Simulation summary

When OV⁰ in 3C-SiC with back C is calculated with r2SCAN, the zero-phonon line (ZPL) is 1.340 eV, the total Huang–Rhys factor S is 1.38 and the τ_rad is 22.8 ns.
When OV⁰ in 3C-SiC at (+0.5, +0.5, −2)% strain is calculated with PBE, the zero-phonon line (ZPL) is 1.281 eV, the total Huang–Rhys factor S is 0.917 and the τ_rad is 31.6 ns.